Simulation summary

optB88-vdW//r2SCAN+rVV10 run on amorphous Ta2O5 with 4.7 OH per nm², inhibitor layer of acetylacetone (enol) (bound by Hacac + OH* → C5H7O2* + H2O), 1.27 nm² cell (remark: r2SCAN+rVV10 missed its lab check on layers' densities and losses; one patch of a glass that a learned potential made; the slab has a lower form) finished: ΔE_rxn per added molecule, 0 → 0.8 nm⁻² = -0.95 eV, ΔE_rxn per added molecule, 0.8 → 1.6 nm⁻² = -0.70 eV, ΔE_rxn per added molecule, 1.6 → 2.4 nm⁻² = -0.29 eV, ΔE_rxn per added molecule, 2.4 → 3.1 nm⁻² = -0.18 eV, ΔE_rxn per added molecule, 3.1 → 3.9 nm⁻² = 0.31 eV
r2SCAN+rVV10 run on Mo(110), with half a layer of O in threefold hollows (2×1), C atom (in C2H5; bonded to 2 H and C, and to 2 Mo of the surface) of reacted ZnEt2 (split into C2H5Zn (on Mo) and C2H5 (on Mo)), coverage 0.89 per nm² (remark: other products may be lower) finished: internuclear distance of the carbon-hydrogen bond = 1.10 Å, bond distance R(C–C) = 1.53 Å, closest C–Mo contact distance to the surface = 2.26 Å, max. C-Mo bond length (adsorbate-substrate) = 2.48 Å, Δz above the uppermost heavy atom of the adsorbate-free surface = 0.9 Å